Calculated properties

(0001) A-type lutetium sesquioxide surface, slab thickness = 11.4 Å by LDA => E_vac − E_VBM 6.8 eV
Cs3HF2 in Immm by r2SCAN => calculated smallest valence-to-conduction band gap at the same k-point 3.798 eV
NbSi₃C₄ in P3m1, #156, vanadium on the Nb site, 1 out of 4 by PET-OMat-S (machine-learned potential) => energy of substitution -0.4 eV
Cd₆SSe₅ in R3, #146, neutral antisite S on the Se sublattice (SSe) (site 2 of 3), periodic cell with 24 atoms by HSE06@PBE => calculated largest E_g near the Fermi energy 1.470 eV, calculated E_LUMO − E_HOMO 1.470 eV